First-principles data

Formula & Case & Theory & Remark & ⁷⁵As isotropic hfcc [MHz] & ⁷⁵As anisotropic hyperfine constant b (A∥ = a + 2b) [MHz] \\
\hline
zinc-blende GaAs & As antisite on the Ga site next to Be replacing Ga (As$_{\mathrm{Ga}}$–Be$_{\mathrm{Ga}}$), charge 0, spin 1/2, about Cs symmetry, nucleus: As with 3 Ga at 2.46 to 2.47 Å and 1 As at 2.58 Å, with the most spin & r2SCAN on HSE06 geometries & the isotropic part lacks core polarization; in a test radical the isotropic part was over 25% off the all-electron value & 247 & 67.6 \\